Computed values

A surface Cu atom (bonded to 9 Cu, and to N of the adsorbate; 0.1 Å above the adsorbate-free surface's top heavy atom; one of 3 alike) beside intact adsorbed NH on bare Cu(111) (coverage 1.14 per nm²) was studied in PBEsol ΔSCF on r2SCAN+rVV10 geometries, where its Cu 2p3/2 binding energy (referenced to the Fermi level, calibrated to one measured line) equals 932.60 eV and its XPS chemical shift of Cu 2p3/2 from the substrate component equals -0.22 eV.